Computed values

GaBNP, point defect In(Ga) in a sheet, 1/8 substitution / HISS / E_vac − E_CBM: 3.57 eV
AlInPAs (010) (#8), 4.1 Å thick / HSE / theoretical Eg: 2.60 eV